Calculated properties

At the r²SCAN level, orthorhombic AgCs2Cl (Cmcm) shows a ΔEf of -1.09 eV atom⁻¹.

According to HSE06+D3(BJ), triclinic As5P3 (P1) (remark: doubtful: it includes the strain energy of another functional's geometry) has a ΔEf of 0.08 eV atom⁻¹.

At the GGA-PBEsol level, tetragonal ordered ZrCuSi0.25Ge0.75As (I-42m) shows a ΔEf of -0.67 eV atom⁻¹.

According to r²SCAN, triclinic Ni2Ti13 (P-1) has a ΔEf of -0.09 eV atom⁻¹.

According to HSE, orthorhombic GaCa2Si (Amm2) (remark: doubtful: it includes the strain energy of another functional's geometry) has a ΔEf of -0.53 eV atom⁻¹.

According to HSE, hexagonal RhSrAs (P6_3/mmc) (remark: doubtful: it includes the strain energy of another functional's geometry) has a ΔEf of -0.92 eV atom⁻¹.

According to PET-MAD-S 1.6 (machine-learned potential), monoclinic ordered SnS0.2Se0.8 (C2/m) has a ΔEf of -0.42 eV atom⁻¹.

According to BEEF-vdW, orthorhombic ordered Hf0.5Zr0.5WAg (Imma) (remark: doubtful: it includes the strain energy of another functional's geometry) has a ΔEf of 0.01 eV atom⁻¹.

According to r²SCAN, tetragonal FeHfGe (P4/nmm) has a ΔEf of -0.39 eV atom⁻¹.

At the GGA-PBEsol level, Sc3Se2S2 (C2/m) shows a ΔEf of -1.92 eV atom⁻¹.

At the PET-MAD-S 1.6+D3(BJ) (machine-learned potential) level, monoclinic ordered Mg0.25Cd0.75S0.5Te0.5 (Cm) shows a ΔEf of -0.86 eV atom⁻¹.

According to PET-MAD-S 1.6 (machine-learned potential), monoclinic In3Cd2ZnP3Se3 (Cm) has a ΔEf of -0.57 eV atom⁻¹.

At the HSE level, monoclinic HfTe2Cl2 (C2/m) (remark: doubtful: it includes the strain energy of another functional's geometry) shows a ΔEf of -1.17 eV atom⁻¹.

At the MACE-MPA-0 (machine-learned potential) level, tetragonal AuScBa (P4/nmm) shows a ΔEf of -0.51 eV atom⁻¹.

According to rVV10, monoclinic SnWS2Te2 (Cm) has a ΔEf of -0.15 eV atom⁻¹.

According to revTPSS, hexagonal AlHf2 (P6_3/mmc) has a ΔEf of -0.28 eV atom⁻¹.

At the LDA level, rhombohedral CdZnCsBO3Cl2 (R3) (remark: doubtful: it includes the strain energy of another functional's geometry) shows a ΔEf of -1.95 eV atom⁻¹.

At the PET-OMat-S (machine-learned potential) level, orthorhombic RuNb7Ta (Imm2) shows a ΔEf of -0.10 eV atom⁻¹.

According to r²SCAN, U2ReAl3 (P63/mmc) (remark: doubtful) has a ΔEf of -0.34 eV atom⁻¹.

According to LDA, V12Mo2SiGe (Fm-3) (remark: doubtful: it includes the strain energy of another functional's geometry) has a ΔEf of -0.20 eV atom⁻¹.

At the HSE level, ScZrN2 (R-3m) (remark: doubtful: it includes the strain energy of another functional's geometry) shows a ΔEf of -2.00 eV atom⁻¹.

At the WC level, monoclinic AuCoIr10 (C2/m) (remark: doubtful: it includes the strain energy of another functional's geometry) shows a ΔEf of 0.16 eV atom⁻¹.

At the HSE level, monoclinic Zn2IrMg2 (C2/c) (remark: doubtful: it includes the strain energy of another functional's geometry) shows a ΔEf of -0.30 eV atom⁻¹.

According to r²SCAN, Cu2AsSe2S (Cmc21) has a ΔEf of -0.19 eV atom⁻¹.

According to PET-OMat-S (machine-learned potential), trigonal Al2W3Ti3C4 (P3m1) has a ΔEf of -0.43 eV atom⁻¹.

At the r2SCAN+SOC level, Ti3Ir2RhIn3 (P-62m) (remark: doubtful: it includes the strain energy of another functional's geometry) shows a ΔEf of -0.60 eV atom⁻¹.

According to PET-MAD-S 1.6 (machine-learned potential), orthorhombic Rb2GeClIBr2 (Immm) has a ΔEf of -1.47 eV atom⁻¹.

At the GGA-PBEsol level, orthorhombic Au3Y2La3 (Immm) shows a ΔEf of -0.57 eV atom⁻¹.

According to GGA-PBEsol, tetragonal In3Al2AgSe8 (P-4) has a ΔEf of -0.57 eV atom⁻¹.

At the rev-vdW-DF2 level, a 2D sheet of monoclinic PtTaSe3Te (Cm) (1 ML) (remark: doubtful: it includes the strain energy of another functional's geometry) shows a ΔEf of -0.35 eV atom⁻¹.

At the HSE level, rhombohedral PdPt2Ca4 (R-3m) shows a ΔEf of -0.83 eV atom⁻¹.

At the MACE-MPA-0 (machine-learned potential) level, cubic Al6ScZr (Fm-3m) shows a ΔEf of -0.46 eV atom⁻¹.